CsTh5Rh16Ge10As4 (P4/mmm) / r2SCAN meta-GGA / total magnetic moment per atom 0.00 μB/atom
ThCo (Pm-3m) / r2SCAN meta-GGA / total magnetic moment per atom 0.55 μB/atom
BaMg2GaAlN4 (I-4) / r2SCAN meta-GGA / total magnetic moment per atom 0.00 μB/atom
TiGeF6 (P1) / r2SCAN meta-GGA / total magnetic moment per atom 0.00 μB/atom
2H Cu3Al martensite / r2SCAN meta-GGA / total magnetic moment per atom 0.00 μB/atom
TlSr2NbO6 (P21/c) / DFT (PBEsol) / total magnetic moment per atom 0.00 μB/atom
KTaMoSe4 (Pmm2) / r²SCAN+rVV10 / total magnetic moment per atom 0.00 μB/atom
BaSiC3 (P63/mmc) / r2SCAN meta-GGA / total magnetic moment per atom 0.00 μB/atom
Ni7In4Sn3 (P6/m) / r2SCAN meta-GGA / total magnetic moment per atom 0.00 μB/atom
MnAl2O5 (C2/c) / r2SCAN meta-GGA / total magnetic moment per atom 0.00 μB/atom
TaNb2Ga2C2 (P-3m1) / r2SCAN meta-GGA / total magnetic moment per atom 0.00 μB/atom
RuIr2Zn9 (P-3m1) / r2SCAN meta-GGA / total magnetic moment per atom 0.00 μB/atom
Ca24PtSn3O32 (Pm-3m) / r²SCANh / total magnetic moment per atom 0.00 μB/atom
Y8O10(O2)F2 (C2/m) / r2SCAN meta-GGA / total magnetic moment per atom 0.00 μB/atom
MnCr22VO72 (Pm) / r²SCAN+rVV10 / total magnetic moment per atom 0.00 μB/atom
MgAlBO4 (P21/m) / PBE0 / total magnetic moment per atom 0.00 μB/atom
MnBe (Pm-3m) / r2SCAN meta-GGA / total magnetic moment per atom 1.39 μB/atom
Ti3Ni (Pm-3n) / r2SCAN meta-GGA (remark: the magnetic order is undecided) / total magnetic moment per atom 0.00 μB/atom
Fe8SiO3(PO4)(P2O7)3 (P1) / r²SCAN+U / total magnetic moment per atom 0.00 μB/atom
Sr4Pd (Cmmm) / r²SCAN+rVV10 / total magnetic moment per atom 0.07 μB/atom
beryllium oxide (R3m) / r2SCAN meta-GGA / total magnetic moment per atom 0.00 μB/atom
K2Pd3HfSe6 (R-3m) / r2SCAN meta-GGA / total magnetic moment per atom 0.00 μB/atom
V2(PO4)3 (R-3) / r²SCAN+U (remark: the magnetic order is undecided) / total magnetic moment per atom 0.06 μB/atom
Cr4C3N (Fmm2) / r2SCAN meta-GGA / total magnetic moment per atom 0.00 μB/atom